Crystal & Case & Theory & Remark & Result \\
\hline
aniline adsorbed on α-cristobalite SiO2(101) with 4.9 OCH3 per nm² & coverage 0.61 × 10¹⁴ cm⁻², molecular state & rev-vdW-DF2//r2SCAN+rVV10 & not checked against measurements; at best metastable, as a reacted form is lower in r2SCAN+rVV10 & adsorbate binding energy Eb (more negative = stronger binding) -0.57 eV \\
gaseous ZrCl3(OPh) & name: trichloro(phenoxo)zirconium & binary-encounter-Bethe (BEB) theory on G0W0 levels//ωB97X-D3(BJ) & not checked against measurements & total electron-impact ionization cross section at 70 eV 29.1 Å²; total electron-impact ionization cross section at 100 eV 28.2 Å²; total electron-impact ionization cross section at 200 eV 22.3 Å²; total electron-impact ionization cross section at 500 eV 13.0 Å²; total electron-impact ionization cross section at 1000 eV 7.87 Å² \\
amorphous In-Zn oxide (In:Zn = 1:2) & O atom (neighbours Zn at 1.97 Å (which has 4 O), Zn at 2.01 Å (4 O), In at 2.09 Å (5 O), In at 2.24 Å (5 O); 2.53 Å from the defect) at an O vacancy with one H 2.4 Å away (charge -1; as H on metal; the missing O was bonded to 2 In and 2 Zn; the metals nearest to the vacant site are In at 1.8 Å, Zn at 2.2 Å, In at 2.4 Å, Zn at 2.4 Å and Zn at 3.5 Å) & r2SCAN ΔSCF & not checked against measurements; a learned potential made the glass; it may ionize in a larger cell; metals trap two of the electrons, and in HSE06 such forms are almost never as stable as charge +1; without the cell's charged background, about 0.2 eV higher per unit of positive charge & O 1s chemical shift in binding energy, referenced to the average of all O sites in the defect-free film 0.29 eV \\
O/c-TaN(100) (cubic phase) with 5.2 O atoms nm⁻² adsorbed on the originally clean surface & removal of one surface atom as TaO2(g), A = 0.77 nm² per surface cell & rev-vdW-DF2//r2SCAN+rVV10 & not checked against measurements; a rebuilt layer, which a real surface needn't reach; an upper bound; r2SCAN+rVV10's magnetism here may be an artefact; the starting surface has a lower form & lowest removal energy found among the sites, with any ligands supplied by the surface 8.75 eV \\